An In atom (neighbours O at 2.08, 2.10, 2.11, 2.13 and 2.16 Å; nearest metal Ga at 2.88 Å) in amorphous multicomponent oxide with In, Ga and Zn cations in a mole ratio of 2:3:1 (undefected host, quenched structure no. 8) was studied in r²SCAN (remark: not checked against measurements; a learned potential made the glass), where its In 1s binding energy shift in the initial-state approximation, relative to the In mean in the pristine film equals -0.33 eV.
An In atom (neighbours O at 2.15, 2.19, 2.20 and 2.20 Å; H at 1.74 Å; nearest metal Zn at 3.08 Å; 1.74 Å from the defect) at an O vacancy with one H 3.7 Å away (charge -1; as H on metal; the missing O was bonded to 1 In and 2 Zn; the metals nearest to the vacant site are Zn at 1.7 Å, In at 1.8 Å, Zn at 1.8 Å, Zn at 3.0 Å and In at 3.4 Å) in a-In-Zn-O (cation ratio In:Zn = 2:1) was studied in r²SCAN (remark: not checked against measurements; a learned potential made the glass; it may ionize in a larger cell; metals trap two of the electrons, and in HSE06 such forms are almost never as stable as charge +1; without the cell's charged background, about 0.2 eV higher per unit of positive charge; with the core hole its sign may differ), where its In 1s binding energy shift in the initial-state approximation, relative to the In mean in the pristine film equals 0.23 eV and its initial-state chemical shift of the In 1s XPS binding energy from the same atom's defect-free value equals 0.13 eV.
An In atom (bonded to 6 O; 3.73 Å from the defect) at an O vacancy (charge +2; the missing O was bonded to 3 In; nearest metals In at 2.0 Å, In at 2.1 Å, In at 2.2 Å, In at 3.4 Å and In at 3.6 Å) in In2O3 in the amorphous phase was studied in r²SCAN (remark: not checked against measurements; a learned potential made the glass; without the cell's charged background, about 0.2 eV higher per unit of positive charge; with the core hole its sign may differ), where its In 1s binding energy shift in the initial-state approximation, relative to the In mean in the pristine film equals 0.13 eV and its initial-state chemical shift of the In 1s XPS binding energy from the same atom's defect-free value equals 0.04 eV.
Within r²SCAN, an In atom (bonded to 5 O; to 6 O without the defect; 3.52 Å from the defect) at an O vacancy holding one H (charge -1; as H on metal; the missing O was bonded to 3 Ga; nearest metals Ga at 2.0 Å, Ga at 2.2 Å, Ga at 2.2 Å, Ga at 3.4 Å and In at 3.5 Å) in a-In-Ga-O (cation ratio In:Ga = 1:5) (remark: not checked against measurements; a learned potential made the glass; it may ionize in a larger cell; metals trap two of the electrons, and in HSE06 such forms are almost never as stable as charge +1; without the cell's charged background, about 0.2 eV higher per unit of positive charge; with the core hole its sign may differ) is found to have an In 1s binding energy shift in the initial-state approximation, relative to the In mean in the pristine film of -0.07 eV and an initial-state chemical shift of the In 1s XPS binding energy from the same atom's defect-free value of -0.13 eV.
Within r²SCAN, an In atom (with a share of the trapped electrons; neighbours O at 2.20, 2.29, 2.30, 2.37 and 2.38 Å; nearest metal Ga at 2.80 Å; 2.0 Å from the defect) at an O vacancy with one H 3.3 Å away (charge -1; as H on metal; the missing O was bonded to 2 Ga and 1 Zn; the metals nearest to the vacant site are Ga at 1.6 Å, In at 2.0 Å, Ga at 2.2 Å, Zn at 3.3 Å and In at 3.7 Å) in amorphous In-Ga-Zn oxide (In:Ga:Zn = 10:1:1) (remark: not checked against measurements; a learned potential made the glass; it may ionize in a larger cell; metals trap two of the electrons, and in HSE06 such forms are almost never as stable as charge +1; includes a lasting rearrangement of the glass; without the cell's charged background, about 0.2 eV higher per unit of positive charge; with the core hole its sign may differ) is found to have an In 1s binding energy shift in the initial-state approximation, relative to the In mean in the pristine film of 0.41 eV and an initial-state chemical shift of the In 1s XPS binding energy from the same atom's defect-free value of 0.26 eV.
An In atom (bonded to 6 O; 3.98 Å from the defect) at interstitial H (charge -1; as H on metal; nearest metals In at 1.8 Å, In at 2.1 Å, In at 2.8 Å, In at 2.9 Å and In at 3.5 Å) in a-In-Ga-O (cation ratio In:Ga = 3:1) was studied in r²SCAN (remark: not checked against measurements; a learned potential made the glass; usually not the lowest form at this charge; without the cell's charged background, about 0.2 eV higher per unit of positive charge; with the core hole its sign may differ), where its In 1s binding energy shift in the initial-state approximation, relative to the In mean in the pristine film equals 0.56 eV and its initial-state chemical shift of the In 1s XPS binding energy from the same atom's defect-free value equals 0.07 eV.
An In atom (bonded to 6 O; 3.92 Å from the defect) at interstitial H (charge -1; as H on metal; nearest metals In at 1.8 Å, Ga at 2.5 Å, Ga at 2.8 Å, Ga at 2.9 Å and Ga at 3.0 Å) in a-In-Ga-O (cation ratio In:Ga = 2:1) was studied in r²SCAN (remark: not checked against measurements; a learned potential made the glass; usually not the lowest form at this charge; includes a lasting rearrangement of the glass; without the cell's charged background, about 0.2 eV higher per unit of positive charge; with the core hole its sign may differ), where its In 1s binding energy shift in the initial-state approximation, relative to the In mean in the pristine film equals 0.20 eV and its initial-state chemical shift of the In 1s XPS binding energy from the same atom's defect-free value equals 0.14 eV.
Within r²SCAN, an In atom (bonded to 5 O; 2.52 Å from the defect) at an O vacancy with one H 3.2 Å away (charge -1; as H on metal; the missing O was bonded to 1 In, 1 Ga and 2 Zn; the metals nearest to the vacant site are Ga at 1.5 Å, In at 1.9 Å, Zn at 2.2 Å, In at 3.0 Å and In at 3.6 Å) in amorphous multicomponent oxide with In, Ga and Zn cations in a mole ratio of 2:1:2 (remark: not checked against measurements; a learned potential made the glass; metals trap two of the electrons, and in HSE06 such forms are almost never as stable as charge +1; without the cell's charged background, about 0.2 eV higher per unit of positive charge; with the core hole its sign may differ) is found to have an In 1s binding energy shift in the initial-state approximation, relative to the In mean in the pristine film of 0.29 eV and an initial-state chemical shift of the In 1s XPS binding energy from the same atom's defect-free value of 0.08 eV.